[DFT (r2SCAN)] V3Mo5 in P4/mmm: reflectivity at 589 nm = 59.12 %, refractive index at 193 nm = 0.822